compound, space group, method, magnetization M [μB per atom]
NbCo₂Ni, R-3m, GGA-PBEsol, 0.10
Ir₃Co₄, R-3m, DFT-LDA, 0.92